Calculated properties

According to WC, neutral hydrogen at an interstitial site (H(i)) in LiMnO2 (space group Fddd) (32 atoms/cell) has a net spin magnetic moment per cell of 1 Bohr magnetons and a largest local spin magnetic moment μ_spin of 4.222 Bohr magnetons.
According to DFT-LDA, a neutral C vacancy in Ba2Li2CS (space group P-6m2) (24-atom cell) (remark: doubtful: the moment doesn't fit the electron count, so bands are partly filled on this k-mesh) has a net spin magnetic moment per cell of 0.890 Bohr magnetons and a largest local spin magnetic moment μ_spin of 0.015 Bohr magnetons.
At the DFT-LDA level, neutral antisite indium on the antimony sublattice (In(Sb)) (site 5 of 7) in In6GaSb7 (space group R3m) (42 atoms/cell) shows an electronic density of states near the Fermi level (within about 0.4 eV) of 0.159 states/eV per atom.
According to DFT (PBEsol), a neutral Zr vacancy (site 1 of 3) in HfZr3N4 (space group C2/m) (32-atom cell, from the pure elements) has a defect formation energy of 3.09 eV.
At the r2SCAN meta-GGA level, a neutral boron monovacancy (V(B)) (site 1 of 3) in ThTiB4 (space group Cmmm) (24 atoms/cell) shows a mean outward displacement of first-shell atoms from the defect site of 0.213 Å and a maximum host-atom displacement of 0.258 Å.
At the DFT (PBEsol) level, L12 NiPt3 shows a density of 19.14 g/cm³, a nearest-neighbor distance averaged over all atoms of 2.703 Å, a lattice parameter a of 3.823 Å, a Ni–neighbour distance averaged over the 12 closest atoms of 2.703 Å and a Pt–neighbour distance averaged over the 12 closest atoms of 2.703 Å.
At the r2SCAN meta-GGA level, a sheet of Sn3GeTe2S2Se4 shows an electronic density of states near the Fermi level (within about 0.4 eV) of 0.197 states/eV per atom.
According to optB88-vdW, a 2D form of TaWS4 (space group Pmma) (1-layer-thick film) (remark: doubtful: it includes the strain energy of another functional's geometry) has a formation energy from the elements of -1.05 eV atom⁻¹.
According to DFT (PBE), RuNiSi4 (space group P4/mmm) has an electronic density of states near the Fermi level (within about 0.2 eV) of 0.354 states/eV per atom, a Hill shear modulus of 44.48 GPa, a modulus of elasticity (Hill average) of 121.9 GPa, an elastic tensor component C11 of 201.8 GPa, an elastic tensor component C12 of 113.5 GPa and an elastic tensor component C13 of 145.3 GPa.
According to MACE-MPA-0 (machine-learned potential), TaVN2 (space group Imm2) has an atomic volume of 10.0 Å³ per atom.
According to DFT-LDA, TiSb2 (space group I4/mcm) (remark: doubtful: it includes the strain energy of another functional's geometry) has a formation energy from the elements of -0.45 eV atom⁻¹.
According to PBE+D3(BJ), ZnSiCS (space group R3m) has a calculated energy band gap of 0.00 eV.
At the DFT (PBEsol) level, Fe2CoNi(110) (space group P4/mmm) (8.1 Å thick) (remark: doubtful: the cells may differ in a second way, such as a distortion that only some of them made, so their differences needn't come from the stated change) shows a nearest-neighbor distance averaged over all atoms of 2.373 Å, a separation of the film's two opposite outermost atomic planes of 6.309 Å and a minimum interatomic distance of 2.352 Å.
At the DFT (PBEsol) level, NaAlSi(100) (space group P4/nmm) (12.3 Å thick) shows a surface formation energy of 0.68 J m⁻².
According to DFT (PBEsol), HfTiN(100) (space group Cmmm) (10.4 Å thick) has a surface formation energy of 2.31 J m⁻².
At the SevenNet-l3i5 (machine-learned potential) level, L21 VMn2Al(110) (6.1 Å thick) shows a surface formation energy of 2.23 J m⁻².